Simulation summary

PdAu3In3Sn3 (space group P3m1), Au(In)[0] center (next to 4 Au, 3 In and 3 Sn), 30-atom simulation cell | r2SCAN meta-GGA | average DOS within approximately ±0.4 eV of the Fermi level 0.322 states/eV per atom
La3Rh2C2N3 (space group I4/mmm), O(C) center, 1 out of 10 | r2SCAN meta-GGA | average DOS within approximately ±0.4 eV of the Fermi level 0.266 states/eV per atom
LaY3PtCu3 (space group Pmm2) | r2SCAN meta-GGA | average DOS within approximately ±0.4 eV of the Fermi level 0.749 states/eV per atom | G_H 20.27 GPa | modulus of elasticity (Hill average) 55.61 GPa | Y4PtCu3–La4PtCu3 mixing energy (Pmm2 endmembers as reference) 9.383 meV/atom | Hill-averaged Poisson ratio 0.372 | longitudinal sound speed in the polycrystalline material 3.695 km/s
AgTeF6 (space group P-31c) | DFT-LDA | average DOS within approximately ±0.4 eV of the Fermi level 0.191 states/eV per atom
Sc3Fe8Ga (space group R3m), Pt(Fe) center (site 2 of 4), Pt doping level: 12.5% | DFT (PBEsol) | average DOS within approximately ±0.4 eV of the Fermi level 0.881 states/eV per atom | spin polarization near the Fermi level -17.81 % | M_tot per cell 10.74 μB | highest spin magnetic moment among all atomic sites 1.753 μB
Pt2B (space group P63/mmc), Ga substituting for Pt, 1 in 16 | HSE12s+SOC | average DOS within approximately ±0.4 eV of the Fermi level 0.313 states/eV per atom
CoPd (space group P-6m2) | DFT-LDA | average DOS within approximately ±0.4 eV of the Fermi level 1.108 states/eV per atom | spin polarization near the Fermi level -60.01 % | highest spin magnetic moment among all atomic sites 2.017 μB; vs experimental value: CoPd (phase not stated): ordered moment = 1.97 μB (for Co, neutron diffraction)
rutile vanadium dioxide (space group P4_2/mnm), Mo(V) center, 1 out of 8 | DFT (PBEsol) | average DOS within approximately ±0.4 eV of the Fermi level 0.551 states/eV per atom | spin polarization near the Fermi level 51.89 % | M_tot per cell 8.254 μB | highest spin magnetic moment among all atomic sites 0.958 μB